DFT results

Task: estimate the DFT-r2SCAN result for Sc<sub>4</sub>NiAl<sub>12</sub> (space group #229).
Answer: real relative permittivity (n² − k²) at 633 nm -0.38 and absorptive part ε<sub>2</sub> of the complex permittivity for 633 nm light 29

Q: What does r2SCAN shifted to the HSE06 gap give for K<sub>3</sub>Na<sub>3</sub>ZnF<sub>8</sub> (space group #166)?
A: The n(E ⊥ c) at 589 nm is 1.37 and the index of refraction for c-polarized light (589 nm) is 1.38.

Q: What does r2SCAN+U give for TiAlO₃ (space group P1, triclinic)?
A: The electron band mass is 3.80 m_e.

Task: estimate the DFT-r2SCAN result for Heusler ScPd<sub>2</sub>In.
Answer: unscreened free-carrier plasma energy ħω_p 5.90 eV, lowest plasmon energy ħω_pl 11.81 eV, negative of the ratio of the real to the imaginary part of the permittivity at 633 nm 0.68, solar energy absorption of an opaque layer 39 %, fraction of daylight transmitted by a 10-nm-thick film 53 % and mean interband ε″ (800–2500 nm) 22